Simulation summary

crystal & functional & net magnetic moment [μB/atom] \\
\hline
9R perovskite BaSiO3 & hybrid DFT (HSE06) & 0.0 \\